First-principles data

[r²SCAN] Sn5SiC4 (Cm), at 16 GPa: DOS within ~0.2 eV of EF = 0.292 states/eV per atom
[LDA] TiCo2NiSi5 (P3m1): DOS within ~0.2 eV of EF = 0.442 states/eV per atom
[r²SCAN] Mn-Co compound Mn3Co (P63/mmc): DOS within ~0.2 eV of EF = 1.109 states/eV per atom
[PBEsol+SOC] MnPt2Li (Fm-3m) (remark: not the ground state): DOS within ~0.2 eV of EF = 0.397 states/eV per atom, highest spin moment of any atom = 3.466 μ_B, maximum absolute local orbital moment = 0.040 μ_B
[PBEsol] LiPrS2 (R-3m) (remark: doubtful: the cells may be in different spin or electronic states, so their differences needn't come from the stated change): DOS within ~0.2 eV of EF = 1.613 states/eV per atom, Fermi velocity averaged over the Fermi surface = 0.607 10⁵ m/s
[AM05] lutetium zirconium titanium germanide LuZr4TiGe4 (P4/m): DOS within ~0.2 eV of EF = 0.932 states/eV per atom
[HSE06] Cr-Co-Ga compound CrCo4Ga3 (P4/mmm): DOS within ~0.2 eV of EF = 0.383 states/eV per atom, spin polarisation of the electronic states near the Fermi level = -44.66 %, highest spin moment of any atom = 2.604 μ_B
[PBEsol] Ba-Zn-Al compound Ba4Zn3Al (Pmm2), +2.25% shear strain between [100] and [001]: DOS within ~0.2 eV of EF = 0.785 states/eV per atom, total energy per atom referenced to zero strain = 0.373 meV/atom, shear stress σs = 0.160 GPa